PBEsol predicts that a CsCl-type ReTi(211) slab has a work function φ of 4.13 eV.
r2SCAN+rVV10 gives the (110) surface of Ti3O3N (space group Pm-3m) a work function φ of 2.28 eV.
HSE06 gives PbSnTe2 (space group R-3m) a computed E_gap of 0.66 eV.
r2SCAN+rVV10 predicts that an AsB4P3(21-30) slab (space group P63mc) has an E_surf of 1.79 J m-2.
r2SCAN gives IrLaO6Rb3 (space group R-3c) a formation energy with respect to competing phases of 20 meV per atom.
r2SCAN predicts that LiYF4 (space group Ia-3d) has a magnetization M of 0.00 Bohr magnetons per atom.
r2SCAN gives Hf3O12Sc4 (space group P-1) a mass density of 6.83 g/cm³, a formation energy with respect to competing phases of 15 meV per atom and a cohesive energy per atom of 7.46 eV per atom.
r2SCAN+rVV10 gives the (011) surface of Ba2SrAs2 (space group P21/c) an E_surf of 0.59 J m-2.
r2SCAN+rVV10 predicts that BiZnHf2Ti3NbO16 (space group P-1) has a bulk modulus B0 of 151 GPa.
RPBE predicts that the (011) surface of Ir4GaGe3 (space group Pm) has an O adsorption energy (RPBE) of 1.36 eV.
r2SCAN gives an O4Sc3(023) slab (space group Cmcm) a work function φ of 3.12 eV.
an optimally tuned hybrid (PBE-based, with a spin-orbit correction) predicts that ScSbO4 (space group Pnc2) has an excess of the minimum direct energy gap over Eg as predicted by the optimally tuned hybrid of 0.08 eV.